First-principles data

initially bare CoSi2(111), ending in a Si-Co-Si trilayer, after adsorbing 8.2 Cl per nm², 1.10 nm² cell by r2SCAN+rVV10 (remark: from a provisional projection) → average Cl–Si ICOHP of added Cl bonded to 1 Si -7.25 eV, ICOBI bond index of the Cl–Si bonds, averaged over added Cl with Si coordination number 1 0.88